DFT results

compound  system  theory  remark  Si-O bond length of the newly formed bond in the product [Å]  H-O bond length of the newly formed bond in the product [Å]
amorphous SiO₂ with a surface OH concentration of 4.1 per nm²  reaction O-Si(nPr)(OMe)2* + H2O → O-Si(nPr)(OH)(OMe)* + MeOH (co-reactant's ligand exchange; following O-H* + Si(nPr)(OMe)3 → O-Si(nPr)(OMe)2* + MeOH; the grafted Si is bonded to one O of the surface), 1.45 nm² simulation cell  r2SCAN+rVV10  one patch of a glass that a learned potential made  1.65  0.98